ZrGeO4 in I41/a (-1.6% biaxial strain in the (100) plane) was studied in PET-OMAD-S (machine-learned potential), where its energy relative to the unstrained cell equals 6.178 meV/atom and its mean in-plane stress, positive in tension equals -6.107 GPa.
Within HISS, triclinic WCuO4 (remark: not the ground state) is found to have a magnetic moment of 0.17 μB per atom.
Within HSE06, CuRhZrSc in F-43m is found to have a formation energy of -0.64 eV per atom.
GeTe2 in P21/c was studied in r2SCAN+D3(BJ), where its density equals 5.425 g/cm³, its mean distance to the nearest neighbour equals 2.598 Å, its lattice constant a equals 7.251 Å, its lattice constant b equals 8.382 Å, its lattice constant c equals 6.964 Å and its β of the conventional cell equals 108.5 °.
beta-Ge3N4 in P63/m (+1.2% shear strain between [1-100] and [11-20]) was studied in r2SCAN, where its energy relative to the unstrained cell equals 0.431 meV/atom and its shear stress equals 0.935 GPa.
Within PBEsol, AlGa2NP2 in Imm2 (-3% biaxial strain in the (001) plane, other dimensions held) is found to have an energy relative to the unstrained cell of 26.51 meV/atom and a mean in-plane stress, positive in tension of -8.740 GPa.
ZnMgTe2 in I-42d (-1% biaxial strain in the (110) plane) was studied in HSEsol+SOC, where its calculated band gap equals 2.44 eV.
Within HSE06, MgKBN2 in I-4m2 is found to have a calculated band gap of 2.25 eV.